We ran CHGNet 0.3.0+D3(BJ) (machine-learned potential) on CdCa2SeO6 (space group No. 148) and found that its lowest optical-branch frequency at the BZ center (negative for an imaginary mode) is 88.42 1/cm.

When CaCd2ZnTe4 (space group R3m) is calculated with DFT (LDA), the V/N is 33.6 Å3/atom.

We ran DFT-r2SCAN on Ga5B3P8 (space group R3m) (on the lattice of Ga5B3As8) and found that its average nearest-neighbor distance ⟨dNN⟩ is 2.220 Å and its mean first-shell distance at the P site is 2.310 Å.

When Cs2AgBiCl6 double perovskite (space group Fm-3m) (-0.8% biaxial strain in the (001) plane) is calculated with r2SCAN+D3(BJ)-ATM, the E_strained − E_unstrained is 0.710 meV/atom and the mean in-plane stress σ∥ (positive = tensile) is -0.468 GPa.

We ran WC on ScLu2AlO6 (scandium lutetium aluminum oxide) (space group No. 12) and found that its calculated bandgap energy is 3.81 eV.

We ran DFT-r2SCAN on Mg3Zn2S5 (magnesium zinc sulfide) (space group No. 119) and found that its ρ is 2.823 g/cc, its average nearest-neighbor distance ⟨dNN⟩ is 2.389 Å, its unit-cell edge length a is 3.920 Å, its c is 27.86 Å and its average distance from the S site to its 4 nearest neighbors is 2.405 Å.

We ran DFT (LDA) on CsTlIn2Cl4 (cesium thallium indium chloride) (space group No. 10) (remark: doubtful) and found that its CBM effective mass is 0.44 m_0.

We ran DFT-HSE06 on Al5Sb3Se3 (space group Pmm2) and found that its E_form is -0.57 eV/atom.